DFT results

| Formula | Space group | Theory | Electron density-of-states effective mass [m_e] | Effective conduction band density of states (300 K) [cm^-3] | Energy separation to the next conduction band [eV] | Effective mass of holes [m_e] | Hole density-of-states effective mass [m_e] | N$_V$ (300 K) [cm^-3] |
|---|---|---|---|---|---|---|---|---|
| Na2NiTeO6 | P-31c | r2SCAN+U | 4.9 | 2.7e+20 | 0.01 | 9.3 | 13 | 1.1e+21 |